DFT results

Crystal, Space group, Theory, Remark, Result
La1 Lu1 Se3, "Pnma, orthorhombic", HSE06, -, theoretical energy band gap 2.74 eV
Cd2 Hg1 Mg1 Se4, "I-42m, tetragonal", DD-r²SCANH, -, theoretical smallest valence-to-conduction band gap at the same k-point 1.903 eV
Ca1 Cd2 Na2 Te4, "C2/m, monoclinic", PBEsol+D3, -, theoretical energy band gap 1.10 eV
Zr4CSb2P, P-3m1, OFR2, -, ΔHf -1.02 eV per atom
Bi2 Ca3, "P-3m1, trigonal", HISS, doubtful: it relaxed to a cell whose proportions differ from the given one's by over 8%, theoretical energy band gap 1.34 eV
As3 Cu2 Mg2 P1 Y2, "Cm, monoclinic", PBEsol, -, theoretical smallest valence-to-conduction band gap at the same k-point 0.220 eV
Lu3Se2SF3, R32, PBEsol, -, directionally averaged hole effective mass (harmonic mean) 0.437 m₀; Hill shear modulus 49.08 GPa; E_Hill 127.9 GPa; elastic stiffness constant C11 198.1 GPa; elastic stiffness constant C12 118.6 GPa
As1 Au1 Ba2, "R-3m, rhombohedral", r2SCAN, -, electron effective mass m* 0.31 m₀